With GFN1-xTB (tight binding), we obtain for a 2D slab of PtZr₃Se₈ (remark: doubtful: the cell and its end members may not have kept one structure) a mixing enthalpy ΔH_mix with respect to PtSe₂ and ZrSe₂ in the same 2D structure of -86.21 meV/atom. Calculations on a 2D slab of PtZrSe₄ with PET-MAD-S 1.6 (machine-learned potential) (remark: doubtful: the cell and its end members may not have kept one structure) yield a mixing enthalpy ΔH_mix with respect to PtSe₂ and ZrSe₂ in the same 2D structure of 96.31 meV/atom.